According to HSE06, the N$_{\mathrm{O}}$–C$_{\mathrm{Al}}$ pair in alpha-aluminum oxide (charge +1, spin 1/2, about C1 symmetry, nucleus: N with 1 C at 1.33 Å and 2 Al at 2.05 to 2.13 Å, part of the defect and with the most spin) (remark: this charge is never the stable one) has a net p spin on the atom (in its PAW sphere) of 0.431 electrons.
According to HSE06, the point defect v$_{\mathrm{Ti}}$ in tetragonal STO (charge -3, spin 1/2, about C1 symmetry, nucleus: O with 2 Ti at 1.97 to 2.07 Å and 3 Sr at 2.70 to 2.80 Å, 2.33 Å from the atom with the most spin) (remark: this charge is never the stable one; some of the distortion may be the host's own) has a net p spin on the atom (in its PAW sphere) of 0.236 electrons.
According to HSE06, the O$_{\mathrm{i}}$–Al$_{\mathrm{Ga}}$ pair in monoclinic gallium(III) oxide (charge -1, spin 1/2, on the Ga site with 6 O at a mean 2.00 Å, about C1 symmetry, nucleus: O with 2 Ga at 1.99 to 2.00 Å and 2 O at 2.12 to 2.13 Å, part of the defect and with the most spin) (remark: this charge is never the stable one) has a net p spin on the atom (in its PAW sphere) of 0.611 electrons.
According to HSE06, the point defect v$_{\mathrm{O}}$ in α-quartz silicon dioxide (charge -1, spin 1/2, about C1 symmetry, nucleus: O with 2 Si at 1.61 Å, 3.88 Å from the atom with the most spin) (remark: a lower, rearranged state exists) has a net p spin on the atom (in its PAW sphere) of 0.001 electrons.